Simulation summary

Within RPBE//rev-vdW-DF2, the reaction Al(CH3)2Cl* → Al(CH3)Cl* + CH3* on Al/Ni-terminated NiAl(110) precovered with 2.4 dmap per nm² (1.64 nm² cell, dmap: 1-dimethylamino-2-propoxide) (remark: the layer has a lower arrangement that the search missed; the barrier may be too high, as the path starts above the reactants' lowest state; the layer rearranges into a higher form than its reference, and a lower one may exist) is found to have an activation barrier from the adsorbed reactant of 0.62 eV. Within optB88-vdW//rev-vdW-DF2, the reaction Ir(EtCp)(chd)* → Ir(cyclo[C(CHCH3)CHCHCHCH])(chd)* + H* on Ir(211) precovered with 1.6 (EtCp) per nm² (1.82 nm² cell, chd: 1,3-cyclohexadiene) (remark: the same calculation in rev-vdW-DF2 missed its lab check on clean surfaces' barriers; an adsorbate's ring lies on the surface, and has nearly left its metal) is found to have an activation barrier from the adsorbed reactant of 0.98 eV. the elementary step SiH3OCH(CH3)2* → SiH2OCH(CH3)2* + H* at the Si/Ti-terminated (0001) surface of Ti5Si3 was studied in rev-vdW-DF2 (remark: this method missed its lab check; the program warned about an electronic state; the saddle has no imaginary mode on a rigid slab; the barrier may be too low, as DFT didn't follow the whole path; it probably has a faster way to split; the saddle is mainly another motion than the bond's breaking), where its activation barrier from the adsorbed reactant equals 0.33 eV. the elementary step CH3F* → CH3* + F* at the Al/Ru-terminated (110) surface of RuAl was studied in optB88-vdW//rev-vdW-DF2 (remark: the same calculation in rev-vdW-DF2 missed its lab check; the saddle is mainly another motion than the bond's breaking; further bonds break past the saddle), where its activation barrier from the adsorbed reactant equals 0.62 eV and its energy of the transition state relative to the gas-phase reactant equals 0.30 eV. Within r²SCAN+rVV10//rev-vdW-DF2, the reaction Ni(CH2CHCH2)(Cp)* → Ni(Cp)* + CH2CHCH2* on Si-terminated NiSi2(111) precovered with 5.2 I per nm² (1.15 nm² cell) (remark: the same calculation in rev-vdW-DF2 missed its lab check on clean surfaces' barriers) is found to have an activation barrier from the adsorbed reactant of 0.45 eV. Within r²SCAN+rVV10//rev-vdW-DF2, decomposition of adsorbed Mo(C6H6)2 to adsorbed Mo(C6H6) and adsorbed C6H6 on Mo(110) with 11.4 preadsorbed O atoms per nm² (1.75 nm² cell) (remark: the same calculation in rev-vdW-DF2 missed its lab check on clean surfaces' barriers; includes a transfer of charge that depends on the cell, and is probably overstated; the layer has a lower arrangement that the search missed; the path may rise further; only an estimate, as no saddle converged) is found to have an activation barrier from the adsorbed reactant of 0.63 eV. the reaction Al(CH3CH(CH2)CH3)F* → Al(CH3CH(CH2)CH3)* + F* on Al-terminated Ni2Al3(10-11) was studied in optB88-vdW//rev-vdW-DF2 (remark: the same calculation in rev-vdW-DF2 missed its lab check), where its activation barrier from the adsorbed reactant equals 0.28 eV. the reaction HI* → H* + I* on Ru(0001) precovered with 1.3 hfac per nm² (1.59 nm² cell, hfac: hexafluoroacetylacetonate) was studied in RPBE//rev-vdW-DF2 (remark: the saddle is mainly another motion than the bond's breaking), where its activation barrier from the adsorbed reactant equals 0.12 eV and its reverse activation barrier from the separately adsorbed products equals 2.27 eV. the reaction SiHCl3* → SiHCl2* + Cl* on Si-terminated PtSi(011) (axes b < a < c) precovered with 3.8 CH3 per nm² (1.58 nm² cell) was studied in optB88-vdW//rev-vdW-DF2 (remark: the same calculation in rev-vdW-DF2 missed its lab check on clean surfaces' barriers; the saddle is mainly another motion than the bond's breaking), where its activation barrier from the adsorbed reactant equals 0.53 eV, its reverse activation barrier from the separately adsorbed products equals 1.89 eV and its energy of the transition state relative to the gas-phase reactant equals -0.08 eV. the reaction HfCp2(NH)* → HfCp(NH)* + (Cp)* on Hf/N-terminated HfN(100) was studied in optB88-vdW//rev-vdW-DF2 (remark: the same calculation in rev-vdW-DF2 missed its lab check; an adsorbate's ring lies on the surface, and has nearly left its metal), where its activation barrier from the adsorbed reactant equals 0.17 eV. Within rev-vdW-DF2, SiHCl3* → SiHCl2* + Cl* on F-precovered, Si-terminated tetragonal MoSi2(112) (14.5 F/nm²) (1.24 nm² cell) (remark: this method missed its lab check on clean surfaces' barriers; the surface itself rearranges; the layer has a lower arrangement that the search missed; the layer rearranges into a higher form than its reference, and a lower one may exist; may include a further rebuilding of the surface) is found to have an activation barrier from the adsorbed reactant of 3.19 eV. the splitting of surface-bound SiHCl3 into adsorbed SiHCl2 and one chlorine adatom on the silicon-terminated (10-12) face of TaSi2 precovered with 17.7 tantalum atoms per square nanometer (1.53 nm² cell) was studied in optB88-vdW//rev-vdW-DF2 (remark: the same calculation in rev-vdW-DF2 missed its lab check on clean surfaces' barriers; an adsorbed state may be short-lived; it may split as it lands; the layer has a lower arrangement that the search missed; the saddle is mainly another motion than the bond's breaking; further bonds break past the saddle), where its activation barrier from the adsorbed reactant equals 0.04 eV.